| compound | symmetry | method | remark | enthalpy of mixing ΔH_mix from the P4/mmm end members FePt and RuPt [meV/atom] |
|---|---|---|---|---|
| FeRu3Pt4 | No. 139 | HSE | not the ground state; doubtful: a missing or small moment may come from starting with too little spin, or none | -81.94 |